Calculated properties

Task: estimate the r2SCAN+rVV10 result for the reaction O-H* + Hf(MeCp)2Me(OMe) → O-Hf(MeCp)2(OMe)* + CH4 (Hf(MeCp)2Me(OMe) = methoxo(methyl)bis(methylcyclopentadienyl)hafnium) at a full inhibitor layer of (dimethylamino)trimethylsilane (bound by SiMe3(NMe2) + H* → SiC3H9* + C2H7N; 2.5 per nm²), less one molecule per cell, on amorphous HfO2 with 6.7 OH per nm² (1.19 nm² cell) (remark: not checked against measurements; a spectator ligand has slipped on or left its metal; one patch of a glass that a learned potential made).
Answer: reaction energy from the separated reactants to the adsorbed products -1.36 eV